formula  system  theory  remark  result
InGaZnO₄ quenched into the amorphous state at 3 K ps⁻¹  In atom (bonded to 6 O at 2.01 to 2.29 Å), defect-free, quenched sample 8  HSE06 on r2SCAN geometries  such values missed their lab check, which had only other elements; a learned potential made the glass  quadrupole coupling C_Q of ¹¹⁵In -322 MHz
bixbyite In₂O₃  indium-site aluminum (Al_In), charge +1, spin 1/2, on the In site with 6 O at a mean 2.19 Å, about C2 symmetry, nucleus: Al with 6 O at 1.93 to 2.00 Å, part of the defect, 1.93 Å from the atom with the most spin  PBEsol on HSE06 geometries  the sign means little, as η is near 1  quadrupole coupling eQVzz/h of ²⁷Al 2.50 MHz
perfect crystal of bcc Mo  pulled normal to (111) at 0 K with the lateral lattice held and no shear, in its smallest cell, which allows no slip, tension positive  RPBE  -  normal stress (at 18% strain) 34.7 GPa; normal stress (at 21% strain) 36.8 GPa; normal stress (at 24% strain) 38.4 GPa; normal stress (at 27% strain) 39.7 GPa; normal stress (at 30% strain) 40.3 GPa; normal stress (at 31.5% strain) 40.3 GPa
NH₂ on EtCp-precovered Ru(0001) (1.9 EtCp/nm²)  1.59 nm² cell  r2SCAN+rVV10//rev-vdW-DF2  the same calculation in rev-vdW-DF2 missed its lab check on clean surfaces; the clean surface's cell may differ in width  change in adsorption energy from the clean surface (positive if weaker) 0.24 eV
WS₂ (6 ML, layer sequence AbA BcB AbA BcB AbA BcB)  sites lettered from the bottom, anions in capitals  r2SCAN+rVV10  not checked against measurements  share of the conduction band minimum on layer 5 from the bottom 20 %; share of the conduction band minimum on layer 6 from the bottom 6 %
Hf₀.₅Zr₀.₅O₂ (polar orthorhombic Pca2₁) doped with B on 6.25% of the cation sublattice and charge-balanced by vacancies on 1.56% of O sites  stress-free, one quasi-random Hf15Zr15B2O63 cell, single domain, axis 1 the long one and 3 along the polarization as counted from fluorite  PBEsol  not checked against measurements; uncertain, as one strain is very soft  piezoelectric constant d33 -2.3 pm/V; piezoelectric constant d31 -1.2 pm/V; piezoelectric constant d32 -2.0 pm/V; piezoelectric constant d15 -0.8 pm/V; piezoelectric constant d24 9.2 pm/V
alpha-BeO  arsenic interstitial migration, path: the lowest for long-range travel, charge -1  r2SCAN  not checked against measurements  migration barrier 1.05 eV
wurtzite GaN (101̄0) slab model (space group P63mc, 6 cation layers, no substrate)  2×1 cell, with 3 H2O taken up on each face per 33 Å² cell  PBEsol on r2SCAN+rVV10 geometries  not checked against measurements  energy relative to the bulk wurtzite (P63mc) phase and free H2O at 0 K -148.4 meV per cation